First-principles data

bond-breaking step HCOOH* → COOH* + H* on fluorine-precovered ruthenium (0001), 11.8 F nm⁻², 1.02 nm² of surface per periodic cell
functional: RPBE//rev-vdW-DF2
remark: not checked against measurements
ΔrE for separately adsorbed species: 1.31 eV